Crystal & Symmetry & Theory & Result \\
\hline
Co$_{4}$ScY$_{3}$Mg$_{6}$ & Cm, No. 8 & r2SCAN meta-GGA & mean distance from Y to its 6 nearest neighbours 2.838 Å; mean distance from Sc to its 6 nearest neighbours 2.761 Å \\
Sc$_{3}$YSb$_{3}$Te & Amm2, No. 38 & r2SCAN meta-GGA & mean distance from Y to its 6 nearest neighbours 3.045 Å \\
Y$_{5}$SiTe$_{5}$ & C2/m, No. 12 & r2SCAN meta-GGA & mean distance from Y to its 6 nearest neighbours 3.056 Å \\
NbTaY$_{2}$O$_{8}$ & P2, No. 3 & GGA-PBEsol & mean distance from Y to its 6 nearest neighbours 2.312 Å \\
Y$_{3}$La$_{3}$PSb$_{5}$ & P1, No. 1 & r2SCAN meta-GGA & mean distance from Y to its 6 nearest neighbours 3.113 Å \\
B-type Y$_{2}$O$_{3}$ & - & r2SCAN meta-GGA & mean distance from Y to its 6 nearest neighbours 2.316 Å \\
YLu3W4N12 & C2 & HSE06 hybrid DFT & mean distance from Y to its 6 nearest neighbours 2.366 Å; mean distance from Lu to its 6 nearest neighbours 2.363 Å \\
Y3LuSc4In2N10 & C2 & HSE06 hybrid DFT & mean distance from Y to its 6 nearest neighbours 2.365 Å; mean distance from Lu to its 6 nearest neighbours 2.366 Å \\
In$_{4}$Y$_{2}$O$_{9}$ & Cm, No. 8 & r2SCAN meta-GGA & mean distance from Y to its 6 nearest neighbours 2.306 Å; mean distance from In to its 6 nearest neighbours 2.233 Å \\
YSc3BiTe3 & Amm2 & r2SCAN meta-GGA & mean distance from Y to its 6 nearest neighbours 3.058 Å \\
Y5Ru2O12 & C2/m & GGA-PBEsol & mean distance from Y to its 6 nearest neighbours 2.299 Å \\